DFT results

crystal, symmetry, method, enthalpy of formation [eV/atom]
Lu₂AsTe, P3̄m1, DFT (PBEsol), -1.32